Simulation summary

[r2SCAN+rVV10 on rev-vdW-DF2 geometries] α-cristobalite SiO₂(101) (4.9 single silanols/nm²), ordered monolayer of the silanetriol C6H8O3Si (O-H* + R-Si(OH)3 → O-Si(OH)2R* + H2O, R = phenyl) (remark: this kind of calculation missed its lab check; the silanes aren't cross-linked; at one density or more, includes a rearrangement of the surface): energetically most favourable coverage on a per-molecule basis, of 2.45 and 4.9 = 2.45 molecules/nm²